Calculated properties

Task: estimate the r²SCAN+rVV10 result for a shorted capacitor of polar (Pca21) Hf0.5Zr0.5O2 (001) between Ti-ended TiN(111) electrodes (8 cation planes thick, ordered alloy, rock-salt TiN strained to fit the film, single domain, polarization counted from cubic fluorite, with Sn in place of all the outermost cations at its top interface, polarized toward the top interface, planes counted from the interface that the polarization points away from) (remark: not checked against measurements; an interface reacted).
Answer: PDOS of cation plane 7 at the Fermi level 0.011 per eV per cation and PDOS of cation plane 8 at the Fermi level 0.095 per eV per cation

Task: estimate the r²SCAN+rVV10 result for tetragonal P4mm BaTiO₃ (001) grown on a SrO-terminated SrRuO₃(001) bottom electrode and capped with an Ir(001) top electrode, in short circuit (17-cation-plane film with TiO₂ terminations, cubic-perovskite SrRuO₃ and fcc Ir matched to the film in-plane lattice, sharp interfaces, single domain, P pointing toward the bottom interface, planes counted from the top) (remark: not checked against measurements).
Answer: PDOS of cation plane 7 at the Fermi level 4.5e-05 per eV per cation, PDOS of cation plane 8 at the Fermi level 5.4e-07 per eV per cation, PDOS of cation plane 9 at the Fermi level 6.2e-06 per eV per cation, PDOS of cation plane 10 at the Fermi level 1.4e-07 per eV per cation, PDOS of cation plane 11 at the Fermi level 1.9e-05 per eV per cation and PDOS of cation plane 12 at the Fermi level 1.2e-06 per eV per cation

Q: What does r²SCAN+rVV10 give for a shorted capacitor of polar (Pca21) ZrO2 (001) between Ti-ended TiN(111) electrodes (8 cation planes thick, rock-salt TiN strained to fit the film, abrupt single-domain model, polarization counted from cubic fluorite, with 1/2 O removed and 1/2 N added for each outermost cation at its top interface, polarized away from the top interface, planes counted from the interface that the polarization points away from) (remark: not checked against measurements)?
A: The PDOS of cation plane 7 at the Fermi level is 0.094 per eV per cation and the PDOS of cation plane 8 at the Fermi level is 0.33 per eV per cation.

Q: What does r²SCAN+rVV10 give for a ferroelectric Pca2_1 ZrO₂(001) film sandwiched between Mo(110) electrodes under short-circuit conditions (8 cation planes thick, bcc Mo strained to fit the film, abrupt single-domain model, polarization counted from cubic fluorite, with 1/2 H added for each outermost cation at its top interface, polarized away from the top interface, planes counted from the interface that the polarization points away from) (remark: not checked against measurements)?
A: The PDOS of cation plane 7 at the Fermi level is 0.0075 per eV per cation and the PDOS of cation plane 8 at the Fermi level is 0.15 per eV per cation.

Task: estimate the r²SCAN+rVV10 result for a ferroelectric Pca2_1 ZrO₂(001) film sandwiched between Ti-terminated TiC(111) electrodes under short-circuit conditions (8 cation planes thick, rocksalt TiC coherently strained to the film, sharp interfaces, no domain walls, polarization with respect to cubic fluorite, plane number increasing across the film in the polarization direction) (remark: not checked against measurements; the film became distorted at an interface).
Answer: PDOS of cation plane 7 at the Fermi level 0.12 per eV per cation and PDOS of cation plane 8 at the Fermi level 0.32 per eV per cation

Q: What does r²SCAN+rVV10 give for a short-circuited WN(0001)/ZnO(0001)/WN(0001) capacitor with a wurtzite film and N-terminated electrodes (8 cation layers in the film, WN (NiAs prototype) strained to the film's in-plane lattice, sharp-interface monodomain model, layers indexed from tail to head of P) (remark: not checked against measurements; an electrode reconstructed)?
A: The PDOS of cation plane 7 at the Fermi level is 0.0086 per eV per cation and the PDOS of cation plane 8 at the Fermi level is 0.033 per eV per cation.